perovskite-type SrZrO3 incorporating 2 H in the interstices and 1 vacancy on the Sr sublattice per 8 formula units (most stable configuration found, stress-free, Pm symmetry, pseudocubic setting (a ≤ b ≤ c)) was studied in GGA-PBEsol (remark: not checked against measurements; includes local shifts around the defects), where its avg. Zr polar shift ∥ a equals 0.058 angstrom, its site-averaged Zr polar displacement δb equals 0.000 angstrom and its mean Zr polar displacement along the c axis equals 0.016 angstrom.